Relaxed structures from a DFT study of the recoil ejection of GaF from the surface of a rearranged form of amorphous InGaZnO4 with OH, then modified (OH replaced by F: 6.9 per nm²); 1 Ga-F and 1 F-In bonds to the surface and whose Ga lies 1.70 Å below the highest atom

They can include metastable forms, forms that only their symmetry keeps from distorting, and reference structures, such as a clean host or a free molecule. Many lattices were held, and may come from another functional. Learned potentials proposed many of the starting structures, and made any amorphous part.

A slab (8 F, 12 Ga, 6 H, 12 In, 47 O and 12 Zn atoms), relaxed in r2SCAN with the first 49 atoms held:
97
Lattice="10.829 0 0 0.3179 10.7511 0 0 0 25.2" pbc="T T F"
H 6.159 1.301 2.038
H 9.985 6.903 2
O 6.706 1.677 2.732
H 1.831 8.44 2.737
O 10.09 6.826 2.95
O 8.868 9.608 3.05
H 6.772 5.285 3.134
O 2.513 8.651 3.381
H 3.297 10.146 3.561
Zn 3.717 7.121 3.902
Zn 6.086 3.032 4.03
O 6.423 4.947 3.963
O 2.601 5.678 4.016
In 7.698 0.346 4.124
Zn 0.766 6.134 4.088
Ga 9.493 8.29 4.071
O 3.888 10.652 4.162
O 5.386 7.717 4.442
O 4.489 2.702 5.114
O 0.259 7.92 5.051
O 1.716 3.176 5.243
Zn 1.709 9.127 5.236
Ga 4.83 9.322 5.173
O 7.258 2.042 5.269
In 2.622 1.39 5.402
H 9.552 5.044 5.396
O 10.501 5.272 5.447
O 6.345 10.305 5.376
O 8.415 7.617 5.45
In 3.377 4.463 5.578
In 6.727 6.307 5.645
O 9.246 10.389 5.787
O 0.994 0.127 5.881
O 3.435 8.629 6.243
In 5.629 1.426 6.6
O 8.09 4.944 6.619
O 4.987 5.459 6.582
Ga 10.218 0.599 6.681
O 9.913 2.411 6.734
Zn 8.079 2.971 6.749
In 10.23 7.105 6.838
In 7.68 9.351 6.783
In 0.573 3.853 6.89
O 3.678 0.929 7.12
O 2.184 5.177 7.183
Zn 4.381 7.154 7.381
O 6.287 7.765 7.385
O 6.467 2.804 7.964
Zn 2.419 8.977 7.968
O 0.561 8.52 7.853
O 6.592 0.105 8.005
O 1.446 2.212 8.158
Zn 5.839 4.641 8.21
O 10.42 5.438 8.22
O 8.782 8.286 8.443
O 9.846 0.316 8.516
Ga 2.875 1.182 8.754
Ga 8.815 4.88 8.902
O 3.322 7.391 8.933
Ga 7.125 7.553 9.081
Ga 10.274 9.307 9.122
In 2.413 5.446 9.246
O 8.786 3.004 9.341
O 7.199 5.723 9.251
In 7.308 1.397 9.429
In 10.665 2.171 9.414
O 2.882 10.216 9.389
O 4.359 4.662 9.54
Zn 4.169 8.631 10.208
O 6.087 8.594 10.194
O 3.514 1.957 10.302
O 1.151 3.987 10.384
Ga 4.709 3.304 10.693
F 1.329 6.509 10.795
O 10.961 9.354 10.806
O 8.274 10.733 10.835
O 6.439 2.764 10.894
O 9.242 4.956 10.915
O 0.411 1.252 11.161
Zn 1.892 10.267 11.2
Ga 7.205 9.362 11.497
Ga 7.86 3.691 11.642
Ga 0.227 5.163 11.604
O 8.36 7.928 11.633
F 3.069 8.806 11.75
Zn 9.599 0.384 11.849
In 1.994 2.526 11.827
Zn 10.362 8.244 12.238
F 8.909 2.325 12.29
F 3.758 3.689 12.272
Ga 8.49 6.235 12.29
F 2.414 0.716 12.701
O 7.299 4.994 12.771
O 10.304 6.421 12.803
F 6.215 9.861 12.861
F 0.897 3.967 12.96
F 10.121 9.884 13.308
